Calculated properties

At the r²SCAN-D4//ωB97X-D3(BJ) level, the gas-phase ion-pair formation e⁻ + GaMe(Me-amd) → Ga(Me-amd)⁺ + CH3⁻ + e⁻ (Me-amd: N,N'-dimethylacetamidinato) (remark: not checked against measurements) shows a reaction threshold energy from thermochemistry at 0 K of 8.58 eV.
At the B2GP-PLYP-D3(BJ)//ωB97X-D3(BJ) level, the gas-phase dissociative electron attachment e⁻ + HCOCl → HCO + Cl⁻ (remark: not checked against measurements) shows a reaction threshold energy from thermochemistry at 0 K of -0.08 eV.
At the ωB97M-V//ωB97X-D3(BJ) level, the gas-phase dissociative electron attachment e⁻ + TaEtCl4 → TaEtCl3⁻ + Cl (remark: not checked against measurements; a ground state's spin is unsure) shows a reaction threshold energy from thermochemistry at 0 K of 2.34 eV.
According to PBE0-D3(BJ)//ωB97X-D3(BJ), the gas-phase electron-impact dissociative ionization e + HfClBr₂ → HfBr₂⁺ + Cl + 2e (remark: not checked against measurements) has a reaction threshold energy from thermochemistry at 0 K of 12.52 eV.
At the r²SCAN-D4//ωB97X-D3(BJ) level, F⁻ production by DEA to gas-phase TiF₃ with TiF₂ as the neutral fragment (remark: not checked against measurements) shows a reaction threshold energy from thermochemistry at 0 K of 3.17 eV.
At the CCSD(T)//ωB97X-D3(BJ) level, H⁻ production by DEA to gas-phase HCHO with HCO as the neutral fragment (remark: not checked against measurements) shows a reaction threshold energy from thermochemistry at 0 K of 3.01 eV.
At the ωB97M-V//ωB97X-D3(BJ) level, the gas-phase ion-pair formation e⁻ + NbCl3 → NbCl2⁺ + Cl⁻ + e⁻ (remark: not checked against measurements) shows a reaction threshold energy from thermochemistry at 0 K of 8.76 eV.
According to r²SCAN-D4//ωB97X-D3(BJ), the gas-phase electron-impact dissociative ionization CoCl(CO) + e⁻ → CO⁺ + CoCl + 2e⁻ (remark: not checked against measurements) has a reaction threshold energy from thermochemistry at 0 K of 16.16 eV.
According to CCSD(T)//ωB97X-D3(BJ), the gas-phase dissociative electron attachment e⁻ + BF(OH)2 → BF(OH)⁻ + OH (remark: not checked against measurements) has a reaction threshold energy from thermochemistry at 0 K of 5.54 eV.
According to B2GP-PLYP-D3(BJ)//ωB97X-D3(BJ), F⁻ production by DEA to gas-phase HfF₄(NH₃) with HfF₃(NH₃) as the neutral fragment (remark: not checked against measurements) has a reaction threshold energy from thermochemistry at 0 K of 3.70 eV.
At the r²SCAN-D4//ωB97X-D3(BJ) level, dissociative electron attachment to gas-phase RhS₂ yielding RhS⁻ + S (remark: not checked against measurements; a ground state's spin is unsure; a species has a lower, rearranged form) shows a reaction threshold energy from thermochemistry at 0 K of 1.91 eV.
According to ωB97M-V//ωB97X-D3(BJ), the gas-phase dissociative electron attachment e⁻ + BMe2(OAc) → BMe2 + OAc⁻ (remark: not checked against measurements) has a reaction threshold energy from thermochemistry at 0 K of 2.60 eV.
According to B2GP-PLYP-D3(BJ)//ωB97X-D3(BJ), the gas-phase dissociative ionization e⁻ + Ta(vinyl)F4 → Ta(vinyl)F3⁺ + F + 2 e⁻ (remark: not checked against measurements) has a reaction threshold energy from thermochemistry at 0 K of 12.95 eV.
At the PBE0-D3(BJ)//ωB97X-D3(BJ) level, the gas-phase ion-pair formation e⁻ + Hf(MeCp)2(OMe) → Hf(MeCp)2⁺ + OCH3⁻ + e⁻ (remark: not checked against measurements) shows a reaction threshold energy from thermochemistry at 0 K of 8.62 eV.
According to PBE0-D3(BJ)//ωB97X-D3(BJ), the gas-phase dissociative ionization e⁻ + Rh(allyl)(CO)2 → Rh(allyl)(CO) + CO⁺ + 2 e⁻ (remark: not checked against measurements) has a reaction threshold energy from thermochemistry at 0 K of 16.00 eV.
At the PBE0-D3(BJ)//ωB97X-D3(BJ) level, dissociative electron attachment to gas-phase P(NCO)₃ forming NCO⁻ and P(NCO)₂ (remark: not checked against measurements) shows a reaction threshold energy from thermochemistry at 0 K of 0.16 eV.
At the ωB97M-V//ωB97X-D3(BJ) level, the gas-phase dissociative electron attachment e⁻ + α-terpinene → C7H9⁻ (SMILES CC1=CC=[C]CC1) + iPr (parent molecule: 1-isopropyl-4-methyl-1,3-cyclohexadiene) (remark: not checked against measurements) shows a reaction threshold energy from thermochemistry at 0 K of 3.31 eV.
According to ωB97M-V//ωB97X-D3(BJ), the breakup of a free Zn(OSiH₃) molecule into atomic zinc and SiH₃O⁻ on electron capture (remark: not checked against measurements) has a reaction threshold energy from thermochemistry at 0 K of -1.17 eV.
At the CCSD(T)//ωB97X-D3(BJ) level, the appearance of Cl⁺ from gaseous SbCl₄ under electron impact (co-products: SbCl₃ + 2 e⁻) (remark: not checked against measurements) shows a reaction threshold energy from thermochemistry at 0 K of 13.73 eV.
At the ωB97M-V//ωB97X-D3(BJ) level, the gas-phase dissociative ionization e⁻ + SiH3(StBu) → SiH2(StBu)⁺ + H + 2 e⁻ (remark: not checked against measurements) shows a reaction threshold energy from thermochemistry at 0 K of 10.39 eV.
According to ωB97M-V//ωB97X-D3(BJ), the gas-phase dissociative ionization e⁻ + VO2Br → VO2 + Br⁺ + 2 e⁻ (remark: not checked against measurements; unsure, as CCSD(T) disagrees) has a reaction threshold energy from thermochemistry at 0 K of 15.10 eV.
According to PBE0-D3(BJ)//ωB97X-D3(BJ), the gas-phase dissociative ionization e⁻ + RuCpEt → RuCp⁺ + C2H5 + 2 e⁻ (remark: not checked against measurements) has a reaction threshold energy from thermochemistry at 0 K of 8.77 eV.
At the PBE0-D3(BJ)//ωB97X-D3(BJ) level, the gas-phase dissociative ionization e⁻ + InPhCl2 → InPhCl⁺ + Cl + 2 e⁻ (remark: not checked against measurements) shows a reaction threshold energy from thermochemistry at 0 K of 10.66 eV.
According to CCSD(T)//ωB97X-D3(BJ), the gas-phase ion-pair formation e⁻ + BH2(OSiMe3) → BH(OSiMe3)⁺ + H⁻ + e⁻ (remark: not checked against measurements) has a reaction threshold energy from thermochemistry at 0 K of 9.25 eV.